First-principles data

Formula & System & Functional & Remark & Result \\
\hline
the Ti-terminated C49 TiSi2(010) / 4 atomic planes of hcp Ru(0001) / Ti-terminated C49 TiSi2(010) junction & listed from the bottom up, matched at 6:12:6 surface cells, strained by up to 2.4%, each crystal's close-packed rows turned from the last one's by 13° then 13° & DFT (r2SCAN) & an idealized interface & interlayer spacing (between the lower TiSi2 and the Ru) 2.15 Å; closest Si–Ru contact between the ruthenium layer and the TiSi$_2$ below it 2.42 Å; closest Ti–Ru contact between the ruthenium layer and the TiSi$_2$ below it 2.42 Å \\
gas-phase reaction Ir(C5Me5)(cod) → Ir(C5Me5) + cod & cod: 1,5-cyclooctadiene & a collision-limit estimate on r2SCAN-D4//PBE0-D3(BJ) & not checked against measurements & log10 of an upper bound on the high-pressure rate constant in s⁻¹ at 200 °C -30.9; log10 of an upper bound on the high-pressure rate constant in s⁻¹ at 300 °C -21.7; log10 of an upper bound on the high-pressure rate constant in s⁻¹ at 400 °C -15.2 \\
gas-phase dissociative electron attachment e⁻ + Ta(NtBu)H3 → TaH3⁻ + NtBu & - & ωB97M-V//ωB97X-D3(BJ) & not checked against measurements & 0 K thermochemical threshold energy 5.66 eV \\
a-InGaZnO (In:Ga:Zn = 2:1:1) & In atom (bonded to 6 O at 2.10 to 2.35 Å), sample 5, generated by quenching, no defect introduced & HSE06 on r2SCAN geometries & such values missed their lab check, which had only other elements; a learned potential made the glass; the sign means little, as η is near 1 & indium-115 quadrupolar coupling C_Q 220 MHz \\